Simulation summary

At the HSEsol level, the (101) surface of SrLa3Zn2 in P4/mmm (14.5 Å film) (remark: doubtful: it includes the strain energy of another functional's geometry) shows an E_surf of 0.85 J/m2.